Computed values

When Sc3AgC (space group R-3c) is calculated with r2SCAN meta-GGA, the free-carrier plasma energy without interband screening is 2.17 eV, the smallest principal value of unscreened ħω_p is 1.90 eV, the lowest-energy plasmon is 13.21 eV, the solar-weighted absorptance of an optically thick sample is 55 %, the fraction of daylight transmitted by a 10-nm-thick film is 26 % and the spectral extent of optical hyperbolicity is 0.00 eV. When tetragonal HfPd₆Zn (space group No. 123) is calculated with r2SCAN meta-GGA, the free-carrier plasma energy without interband screening is 4.23 eV, the smallest principal value of unscreened ħω_p is 4.10 eV, the lowest-energy plasmon is 9.87 eV, the solar-weighted absorptance of an optically thick sample is 43 %, the fraction of daylight transmitted by a 10-nm-thick film is 15 % and the spectral extent of optical hyperbolicity is 0.00 eV. When tetragonal Y₂Rh₃CuSi₄ (space group No. 115) is calculated with r2SCAN meta-GGA, the free-carrier plasma energy without interband screening is 4.46 eV, the smallest principal value of unscreened ħω_p is 3.12 eV, the lowest-energy plasmon is 17.59 eV, the Q_LSP (−ε′/ε″) at 633 nm is 0.55, the solar-weighted absorptance of an optically thick sample is 37 % and the fraction of daylight transmitted by a 10-nm-thick film is 41 %. We ran r2SCAN meta-GGA on orthorhombic Ba₂Au₅Ga₄ (space group No. 69) and found that its free-carrier plasma energy without interband screening is 4.43 eV, its smallest principal value of unscreened ħω_p is 3.38 eV, its lowest-energy plasmon is 9.45 eV, its Q_LSP (−ε′/ε″) at 633 nm is 0.46, its solar-weighted absorptance of an optically thick sample is 36 % and its fraction of daylight transmitted by a 10-nm-thick film is 29 %. When LaY3Al4 (space group P4/mmm) is calculated with r2SCAN meta-GGA, the free-carrier plasma energy without interband screening is 3.50 eV, the lowest-energy plasmon is 13.14 eV, the Q_LSP (−ε′/ε″) at 633 nm is 0.09, the solar-weighted absorptance of an optically thick sample is 40 %, the fraction of daylight transmitted by a 10-nm-thick film is 16 % and the spectral extent of optical hyperbolicity is 0.00 eV. When orthorhombic Ca₂Cu₅Zn₄ (space group No. 69) is calculated with r2SCAN meta-GGA, the free-carrier plasma energy without interband screening is 5.16 eV, the smallest principal value of unscreened ħω_p is 4.67 eV, the lowest-energy plasmon is 11.07 eV, the Q_LSP (−ε′/ε″) at 633 nm is 1.3, the solar-weighted absorptance of an optically thick sample is 26 % and the fraction of daylight transmitted by a 10-nm-thick film is 39 %. When orthorhombic ScTa₂Ru (space group No. 71) is calculated with r2SCAN meta-GGA, the free-carrier plasma energy without interband screening is 4.78 eV, the smallest principal value of unscreened ħω_p is 3.68 eV, the lowest-energy plasmon is 14.93 eV, the solar-weighted absorptance of an optically thick sample is 42 %, the fraction of daylight transmitted by a 10-nm-thick film is 14 % and the spectral extent of optical hyperbolicity is 0.00 eV. We ran r2SCAN meta-GGA on Cu10Zn (space group C2/m) and found that its free-carrier plasma energy without interband screening is 8.84 eV, its smallest principal value of unscreened ħω_p is 8.71 eV, its lowest-energy plasmon is 10.44 eV, its Q_LSP (−ε′/ε″) at 633 nm is 1.8, its solar-weighted absorptance of an optically thick sample is 18 % and its fraction of daylight transmitted by a 10-nm-thick film is 43 %.